Computed values

| compound | symmetry | method | HSE06 mean altermagnetic band splitting [eV] |
|---|---|---|---|
| Na3MnCr3O8 | R-3m, no. 166 | a test of r2SCAN+U's magnetic order (no splitting calculated) | 0.000 |
| Li2MnOS | Pmma | a test of r2SCAN's magnetic order (no splitting calculated) | 0.000 |
| RuO2F | C2/c, no. 15 | a test of r2SCAN's magnetic order (no splitting calculated) | 0.000 |
| CaAlOsO5 | C2/c, no. 15 | a test of r2SCAN's magnetic order (no splitting calculated) | 0.000 |